First-principles data

hexagonal FeNi5 in P-62m by GGA-PBEsol -> energy of formation 0.0 eV per atom
C34H16 in P21/c by RS-DDH -> calculated smallest direct gap 2.753 eV
Sr3NiAs2O9 in P-3m1 by r2SCAN+SOC -> density of states within about 0.4 eV of the Fermi level 0.256 states/eV per atom, largest spin moment on one atom 1.688 μB, largest orbital moment on one atom, in size 0.090 μB
orthorhombic SnBr2 in Pnma, -1.5% strain applied along the [001] axis by r2SCAN+rVV10 -> mean electron mass 0.55 electron masses